First-principles data

Compound  Functional  Remark  Acid dissociation constant (pKa) at 25 °C
the aqueous equilibrium [CoF5(H2O)]²⁻ ⇌ [CoF5(OH)]³⁻ + H⁺  LC-ωPBE-D3(BJ)/SMD//B3LYP-D4 with no outer waters and a literature proton hydration energy  the same calculation in ωB97M-V/SMD missed its lab check; the method's mean absolute error on like measurements is 4.1 log units; a species may have a lower form  15.0